First-principles data

PBEsol ΔSCF on r2SCAN+rVV10 geometries run on clean bixbyite In2O3(111) surface, N atom (bonded to 2 C, and to In of the surface) of intact adsorbed pyridine, adsorbed at a surface density of 0.56 × 10¹⁴ per cm² finished: N 1s binding energy (referenced to the vacuum level of the adsorbate-free surface, calibrated to one measured line) = 405.11 eV
DFT (r2SCAN) run on Ge (Fd-3m), ordered alloy with Al substituting for 1 of 16 Ge atoms, neutral Ge15Al supercell, space group F-43m, uniaxial tension along [111], all other stress components relaxed finished: relative change in volume ΔV/V0 under 15% tensile strain = 10.9 %, relative change in volume ΔV/V0 under 17.5% tensile strain = 13.2 %, relative change in volume ΔV/V0 under 18.6% tensile strain = 13.9 %, relative change in volume ΔV/V0 under 20% tensile strain = 15.3 %, relative change in volume ΔV/V0 under 22.5% tensile strain = 16.8 %
rev-vdW-DF2 run on Pt(111) (clean), band of the Mo-O stretch of O bonded to Mo and Pt (one mode per cell) at the reacting site after the step MoO2Cl2 → MoO2Cl* + Cl*, 1.1 nm² supercell (remark: the product may have lower forms) finished: ⟨d⟩ of the stretching bonds = 1.776 angstrom
DFT (r2SCAN) run on ZrSi2 (Cmcm), interstitial Mg finished: Bader charge on Mg = 1.55 e, μ(Mg) = 0 μ_B, relaxation volume ΔV_rel = 22.1 Å³, minimum Mg-Si distance = 2.36 angstrom, minimum Mg-Zr distance = 2.90 angstrom
PBEsol on rescaled r2SCAN geometries run on excess fluorine atom in a-Ti35Al15N50, energetically preferred site at half saturation, equilibrated with an ideal F2 gas reservoir, averaged over cells (remark: not checked against measurements; a cell of the glass isn't fully settled; a most stable site has a host atom moved to another place, and a lower one may have been missed; a learned potential made the glass) finished: log₁₀(p/bar) of the gas at 25 °C = -153.8, log₁₀(p/bar) of the gas at 100 °C = -121.1, log₁₀(p/bar) of the gas at 400 °C = -63.3
DFT (r2SCAN) run on H_i in a-In-Mg-Zn-O (In:Mg:Zn = 3:1:2), +1 charge, hydroxyl H on an O linked to Mg at 1.99, 2.06 Å and In at 2.22 Å, next O at 1.61 Å from H (remark: a learned potential made the glass; this method's wavenumbers just missed their lab check) finished: harmonic O–H bond-stretching wavenumber = 2856 cm^-1, d(O–H) = 1.009 angstrom, Bader charge of H = 0.61 e
r2SCAN on HSE06 geometries run on wurtzite AlN (P63mc), Mo on Al's site, charge -1, spin 2, about C1 symmetry, nucleus: Al with 4 N at 1.82 to 1.91 Å, 3.11 Å from the atom with the most spin (remark: the isotropic part lacks core polarization) finished: a_iso(²⁷Al) = 6.70 MHz, b(²⁷Al) = (A∥ − A_iso)/2 = -0.59 MHz
RPBE//rev-vdW-DF2 run on reaction Hf(N(CH3)2)3(Cp)* → Hf(cyclo[CCHCHCHCH])(N(CH3)2)3* + H* on Si-terminated HfSi(210) (axes b < c < a) (remark: the reactant is unbound in this method, so this means little) finished: activation energy (Ea) relative to the adsorbed reactant state = 1.14 eV
optB88-vdW//rev-vdW-DF2 run on Al(CH3)2Cl adsorbed on Al/Co-terminated CoAl(110) precovered with 6.6 Cl per nm², 0.91 nm² cell (remark: the same calculation in rev-vdW-DF2 missed its lab check on clean surfaces; an adsorbed state may be short-lived) finished: ΔE_ads (negative for stable adsorption) = -0.32 eV
r2SCAN+rVV10 on r2SCAN geometries run on Zn atom inserted into amorphous Na2Si2O5, q = +1, midgap Fermi level, mean over the most stable site in each supercell (remark: not checked against measurements; a learned potential made the glass) finished: E_sol vs. bulk Zn = 0.75 eV, solution energy relative to an isolated Zn atom = -0.93 eV
DFT (PBEsol) run on scandium diffusion along the (10-11)[1-210] symmetric tilt grain boundary in hexagonal close-packed ruthenium (remark: the same calculation in r2SCAN missed its lab check) finished: Sc_Ru–V_Ru pair migration barrier along [1-210] = 2.12 eV, Sc_Ru–V_Ru pair migration barrier along [10-1-2] = 3.01 eV
r2SCAN on HSE06 geometries run on α-quartz SiO2 (P3221), F–Zr defect pair (F_O–Zr_Si), q = 0, S = 1/2, approximately C1 symmetry (remark: this charge is never the stable one) finished: combined contribution of all fluorine atoms to the net spin magnetisation = 0.10 electrons, combined contribution of all oxygen atoms to the net spin magnetisation = 0.23 electrons, combined contribution of all silicon atoms to the net spin magnetisation = 0.19 electrons, combined contribution of all zirconium atoms to the net spin magnetisation = 0.47 electrons